Within r²SCAN molecular dynamics, the recoil ejection of F from the surface of Si(100)-2×1 passivated with one OH/H pair per dimer, OH aligned along one side of the row, after OH-to-F exchange at 0.8 nm⁻² (kick along the outward normal to the F atom, which has 1 F-Si bond to the surface and lies 0.59 Å below the highest atom, 1.18 nm² cell at 0 K) (remark: this method missed its lab check on differences between elements' cohesive energies; from the kinematics of one elastic head-on hit from behind, so not a sputtering threshold) is found to have a minimum He ion energy to give the threshold recoil of 11.5 eV, a minimum Ne ion energy to give the threshold recoil of 6.62 eV, a minimum Ar ion energy to give the threshold recoil of 7.57 eV, a minimum Kr ion energy to give the threshold recoil of 11.0 eV, a minimum Xe ion energy to give the threshold recoil of 15.0 eV and a minimum electron energy to give the threshold recoil of 54.4 keV.
Within r²SCAN molecular dynamics, the recoil ejection of Br from the surface of Br/Cu(111) at a coverage of 1.5 atoms/nm² (kick along the outward normal to the Br atom, which has 3 Br-Cu bonds to the surface and is outermost, 0.66 nm² cell at 0 K) (remark: this method missed its lab check on differences between elements' cohesive energies; from the kinematics of one elastic head-on hit from behind, so not a sputtering threshold) is found to have a minimum He ion energy to give the threshold recoil of 18.6 eV, a minimum Ne ion energy to give the threshold recoil of 5.24 eV, a minimum Ar ion energy to give the threshold recoil of 3.79 eV, a minimum Kr ion energy to give the threshold recoil of 3.37 eV, a minimum Xe ion energy to give the threshold recoil of 3.58 eV and a minimum electron energy to give the threshold recoil of 111 keV.